{"formula": "Hf(SO4)2", "sg": "Pnma", "case": "at 300 K", "xc": "r²SCAN", "lattice thermal conductivity [W/(m K)]": 1.5, "lattice thermal conductivity κ_pure of isotopically pure material [W/(m K)]": 1.5, "phonon thermal diffusivity D_ph [mm²/s]": 0.66, "anharmonic phonon line width in % of frequency (heat-capacity-weighted average)": 3.1}